Computed values

formula	symmetry	case	method	remark	result	measured
cesium bromodichloride	#166	-	vdW-DF2	-	cell volume per atom 35.1 A^3/atom	-
NbW$_3$Si$_8$	#123	-	PET-OMAD-S (machine-learned potential)	-	B$_0$ 200 GPa	-
HgCdZn$_2$S$_3$Se	#6	(001) biaxial strain, ε = -1.2%	r2SCAN	-	lowest optical-branch frequency at the BZ center (negative for an imaginary mode) 23.59 cm-1	-
Ti$_2$ZrPb$_3$O$_9$	#99	-	MACE-MPA-0 (machine-learned potential)	-	modulus of rigidity (Hill average) 22.74 GPa; Hill-averaged Young's modulus 60.90 GPa; elastic constant C$_{11}$ 165.0 GPa; elastic constant C$_{12}$ 79.69 GPa; elastic constant C$_{13}$ 49.98 GPa; elastic constant C$_{33}$ 44.92 GPa	-
ZrHfS$_3$Se	#6	+1% uniaxial strain parallel to [001]	HSE06+D3	-	lowest optical-branch frequency at the BZ center (negative for an imaginary mode) 62.45 cm-1	-
Co$_2$IrNb	#123	-	r2SCAN	without LO-TO splitting	highest Γ-point phonon frequency 241 cm-1	-
AlIn$_3$P$_2$As$_2$	#160	-	r2SCAN	-	lowest optical-branch frequency at the BZ center (negative for an imaginary mode) 42.48 cm-1	-
AgCu$_2$Mo	#123	using the MoPt$_2$Ag cell parameters	LDA	-	electronic density of states near the Fermi level (within about 0.2 eV) 0.640 states/eV per atom; average Fermi velocity 4.217 10⁵ m/s	-
Cu4S3O	I-42m	at 2.5 GPa	PBEsol	-	lowest optical-branch frequency at the BZ center (negative for an imaginary mode) 84.38 cm-1	-
AgAu$_5$	#65	+1% uniaxial strain parallel to [010]	r2SCAN	-	longest Ag–neighbour distance in the first coordination sphere 2.932 Å; mean ε$_{trans}$ -0.420 %	-
GaIr$_2$Sr$_2$Si	#99	using the Sr$_2$Ir$_2$GaGe cell parameters	r2SCAN	-	mean nearest-neighbour distance 2.698 Å; mean distance between the silicon site and the 4 closest atoms 2.412 Å	-
CoAgSe$_2$	#122	-	MACE-MPA-0 (machine-learned potential)	-	ΔH$_f$ -0.10 eV/atom	-
ordered HfTe0.5Se0.5S4	No. 2	-	SevenNet-l3i5+D3(BJ) (machine-learned potential)	-	ΔH$_f$ -0.79 eV/atom	-
Na$_6$K$_3$As$_2$P	#71	(010) biaxial strain, ε = +3%	HSE06	-	longest K–neighbour distance in the first coordination sphere 3.236 Å; (010) out-of-plane strain -2.096 %	-
ThOHI	#166	-	LDA	-	ΔH$_f$ -2.43 eV/atom	-
Bi$_2$Te$_2$SeS	#2	using the Sb$_2$Te$_2$SeS cell parameters	HSE06	-	calculated band gap 0.00 eV	-
ZnCdTl$_2$F$_6$	#123	at a pressure of 6 GPa	r2SCAN	without LO-TO splitting	highest Γ-point phonon frequency 571 cm-1	-
InLaAl$_2$Si	#107	-	r2SCAN	-	electronic density of states near the Fermi level (within about 0.2 eV) 0.393 states/eV per atom; directionally averaged bare plasma frequency 4.584 eV; in-plane Drude plasma frequency 4.493 eV; unscreened plasma frequency along c 4.761 eV; direction-averaged ρλ 16.55 10⁻¹⁶ Ω m²; basal-plane resistivity scaling figure of merit (ρ$_{0λ}$) 17.08 10⁻¹⁶ Ω m²	-
AgLi$_2$PSeS$_3$	#8	-	r2SCAN	-	calculated density 3.291 g/cm3; mean nearest-neighbour distance 2.228 Å; cell parameter a 8.037 Å; cell length b 7.998 Å; lattice constant c 6.490 Å; ∠(a, c) of the conventional cell 127.5 degrees	-
AlGa$_3$NSb$_3$	#8	-	MACE-MPA-0 (machine-learned potential)	-	lowest optical-branch frequency at the BZ center (negative for an imaginary mode) -76.04 cm-1	-
RuY$_2$Si$_2$	#127	-	HSE06	-	electronic density of states near the Fermi level (within about 0.2 eV) 0.329 states/eV per atom	-
NaLi2MoF6	R-3	+3% uniaxial strain along [0001]	MACE-MPA-0 (machine-learned potential)	-	cell volume per atom 13.2 A^3/atom	-
TiHf$_2$Ba$_3$O$_9$	#164	-	SevenNet-0 (machine-learned potential)	-	B$_0$ 160 GPa	-
MnMo$_2$W	#216	-	PBEsol	-	electronic density of states near the Fermi level (within about 0.2 eV) 0.961 states/eV per atom; average Fermi velocity 3.214 10⁵ m/s; modulus of rigidity (Hill average) 123.2 GPa; Hill-averaged Young's modulus 323.7 GPa; elastic constant C$_{11}$ 470.1 GPa; elastic constant C$_{12}$ 199.8 GPa	-
SnZn$_2$Te$_2$Se$_2$	#3	-	PBEsol	-	S-wave velocity of the polycrystalline material 1.879 km s⁻¹; Debye temperature from elastic constants 205.5 K	-
ZnSrNBr	#166	-	TASK	-	conduction-band effective mass 0.25 m_e	-
wurtzite cadmium monosulfide	-	+2% uniaxial strain parallel to [0001]	r²SCAN+D3(BJ)	-	E$_{strained}$ − E$_{unstrained}$ 1.961 meV atom⁻¹; uniaxial stress σ (positive in tension) 1.314 GPa	-
ZnBeSi$_2$Sb$_2$P$_2$	#5	-	HSE06	-	conduction-band effective mass 0.32 m_e	-
Au$_2$MgO$_4$	#88	-	HISS+SOC	-	calculated minimum direct band gap 3.790 eV; hole eff. mass (directional harmonic avg.) 0.694 m_e	-
MoHfGe$_2$	#44	-	PBEsol	-	lowest optical-branch frequency at the BZ center (negative for an imaginary mode) 95.66 cm-1	-
9R perovskite barium metasilicate	-	(11$\bar{2}$0) in-plane biaxial strain of +2.4%, no out-of-plane cell relaxation	PBEsol	-	lowest optical-branch frequency at the BZ center (negative for an imaginary mode) -124.2 cm-1; one-third of the trace of the high-frequency dielectric tensor 3.973; long-wavelength index of refraction (isotropic average) 1.993	unstrained BaSiO3 (amorphous): refractive index 1.646 (at 589 nm)
AgBrCl	#11	+1% uniaxial strain parallel to [010]	GFN1-xTB (tight binding)	doubtful: it relaxed to a cell whose proportions differ from the given one's by over 8%; without LO-TO splitting	highest Γ-point phonon frequency 206 cm-1	-